Calculated properties

When PbCoFeCr [F-43m, No. 216] is calculated with DFT (LDA), the mean density of states in a window of roughly ±0.2 eV centred on E_F is 0.973 states/eV per atom, the average Fermi velocity is 1.351 10⁵ m/s, the spin polarisation near the Fermi level is 88.41 % and the maximum local spin moment is 1.884 μB. We ran DFT-r2SCAN on Ni3WTi4 [P4/mmm, No. 123] and found that its mean density of states in a window of roughly ±0.2 eV centred on E_F is 1.184 states/eV per atom. When InGa2 [R-3m] is calculated with r2SCAN+SOC, the mean density of states in a window of roughly ±0.2 eV centred on E_F is 0.347 states/eV per atom and the average Fermi velocity is 11.39 10⁵ m/s. When Ni2Zr2Ca [I4/mmm, No. 139] is calculated with DFT-HSE06, the mean density of states in a window of roughly ±0.2 eV centred on E_F is 0.340 states/eV per atom, the arithmetic mean of the Voigt and Reuss shear moduli is 37.74 GPa, the polycrystalline Young's modulus (Hill) is 98.99 GPa, the C11 is 162.0 GPa, the C12 is 59.59 GPa and the C13 is 69.30 GPa. We ran DFT-r2SCAN on GaSrBaGe [Amm2, No. 38] and found that its mean density of states in a window of roughly ±0.2 eV centred on E_F is 0.460 states/eV per atom, its average Fermi velocity is 3.013 10⁵ m/s, its polarization-averaged intraband plasma energy is 1.998 eV and its mean ρ_0 × λ over crystal directions is 43.38 10⁻¹⁶ Ω m². When TaNbW6 [Cmmm] is calculated with r2SCAN-L, the mean density of states in a window of roughly ±0.2 eV centred on E_F is 0.387 states/eV per atom. We ran MS-PBEl on Ni2CoCr [P4/mmm, No. 123] and found that its mean density of states in a window of roughly ±0.2 eV centred on E_F is 0.869 states/eV per atom, its average Fermi velocity is 2.950 10⁵ m/s, its spin polarisation near the Fermi level is 46.90 % and its maximum local spin moment is 2.117 μB. We ran DFT (LDA) on Nb [Fddd, No. 70] (ε_biax = +1.5% in the (010) plane) and found that its mean density of states in a window of roughly ±0.2 eV centred on E_F is 1.070 states/eV per atom, its average Fermi velocity is 5.707 10⁵ m/s and its average of the two in-plane principal stresses (tension taken as positive) is 2.720 GPa. When GaZnAu2Ba [I-4m2, No. 119] is calculated with DFT (LDA), the mean density of states in a window of roughly ±0.2 eV centred on E_F is 0.495 states/eV per atom. We ran DFT-r2SCAN on C15 ZrCr2 and found that its mean density of states in a window of roughly ±0.2 eV centred on E_F is 0.634 states/eV per atom. We ran optB88-vdW on SnTiS2Se2 [Pm, No. 6] (at p = 6 GPa) and found that its mean density of states in a window of roughly ±0.2 eV centred on E_F is 0.260 states/eV per atom. When Mg2AuAl3 [R-3m] is calculated with DFT-r2SCAN, the mean density of states in a window of roughly ±0.2 eV centred on E_F is 0.373 states/eV per atom, the polarization-averaged intraband plasma energy is 7.069 eV, the basal-plane Drude plasma energy ħω_p is 7.359 eV, the c-axis Drude plasma frequency is 6.451 eV, the mean ρ_0 × λ over crystal directions is 9.963 10⁻¹⁶ Ω m² and the in-plane ρλ product is 9.162 10⁻¹⁶ Ω m². When Pb3BeS3Se [R3m, No. 160] is calculated with DFT-HSE06, the mean density of states in a window of roughly ±0.2 eV centred on E_F is 0.032 states/eV per atom. We ran DFT-r2SCAN on Cu2HgCd2S5 [R3m, No. 160] and found that its mean density of states in a window of roughly ±0.2 eV centred on E_F is 0.524 states/eV per atom. We ran DFT-r2SCAN on ScCuMnGe2 [I-4m2] and found that its mean density of states in a window of roughly ±0.2 eV centred on E_F is 0.423 states/eV per atom, its spin polarisation near the Fermi level is -35.25 %, its arithmetic mean of the Voigt and Reuss shear moduli is 44.12 GPa, its polycrystalline Young's modulus (Hill) is 115.5 GPa, its C11 is 155.9 GPa and its C12 is 60.14 GPa. We ran HSEsol on RuRh4Ga5 [P4/mmm] (on the lattice of RuRh4Al5) and found that its mean density of states in a window of roughly ±0.2 eV centred on E_F is 0.176 states/eV per atom. When La2Mg [Cmcm, No. 63] is calculated with DFT-PBEsol, the mean density of states in a window of roughly ±0.2 eV centred on E_F is 1.107 states/eV per atom. When Zn2Pd2La4BC [I4/mmm, No. 139] (-2.4% strain applied along the [100] axis) is calculated with DFT-PBEsol, the mean density of states in a window of roughly ±0.2 eV centred on E_F is 0.669 states/eV per atom, the energy relative to the unstrained structure is 1.990 meV per atom and the uniaxial tensile stress (negative in compression) is -1.093 GPa. When rhombohedral FeLaO3 (at p = 2.5 GPa) is calculated with DFT-PBEsol, the mean density of states in a window of roughly ±0.2 eV centred on E_F is 0.551 states/eV per atom, the spin polarisation near the Fermi level is -60.41 % and the maximum local spin moment is 2.401 μB. When FeLaO3 (Pnma) at ambient pressure is measured, the ordered moment is 4.6 μB (for Fe). When Zr3BN [R32, No. 155] (lattice fixed to that of Zr3CN) is calculated with MS-B86bl, the mean density of states in a window of roughly ±0.2 eV centred on E_F is 0.512 states/eV per atom. We ran HSE12 on Ta4CP2N [P-3m1, No. 164] and found that its mean density of states in a window of roughly ±0.2 eV centred on E_F is 0.330 states/eV per atom. When AuTiZr2 [P4_2/mmc, No. 131] is calculated with WC, the mean density of states in a window of roughly ±0.2 eV centred on E_F is 1.112 states/eV per atom. When Ni3RuGe2 [P4mm, No. 99] is calculated with DFT (LDA), the mean density of states in a window of roughly ±0.2 eV centred on E_F is 0.792 states/eV per atom. We ran r2SCAN+SOC on FeB-type HfSi [Pnma] (+3.38% shear strain between [010] and [100]) and found that its mean density of states in a window of roughly ±0.2 eV centred on E_F is 0.189 states/eV per atom, its energy relative to the unstrained structure is 9.270 meV per atom and its tangential stress is 5.205 GPa.